{"compound": "Rb₃Ce₃HfS₈", "space_group": "R3̄m", "method": "r²SCAN+rVV10", "volume per atom [A^3/atom]": 30.1}
{"compound": "Ra3CdTa2O9", "space_group": "P-3m1", "method": "r2SCAN meta-GGA", "electron effective mass mn* (density of states) [m_0]": 1.7, "CB effective density of states at 300 K [cm^-3]": 5.7e+19, "spacing of the two lowest CBs [eV]": 0.16, "hole effective mass [m_0]": 2.1, "mh* (DOS) [m_0]": 12, "valence band effective density of states Nv at 300 K [cm^-3]": 1e+21}
{"compound": "C₁₂H₁₆Cl₂CuN₄O₄", "space_group": "P2₁/c", "method": "r²SCAN+rVV10", "E(VB) − E(VB−1) in the spin channel of the valence-band maximum [eV]": 0.00, "magnitude of the VBM offset between spin channels [eV]": 0.31}
{"compound": "Ca3Co2Ga3", "space_group": "C2/m", "method": "r2SCAN meta-GGA", "cobalt electric field gradient (Vzz) [×10²¹ V/m²]": -2.25, "EFG asymmetry (Co)": 0.11, "Co quadrupolar coupling magnitude [MHz]": 22.8, "highest Co NQR frequency [MHz]": 4.89}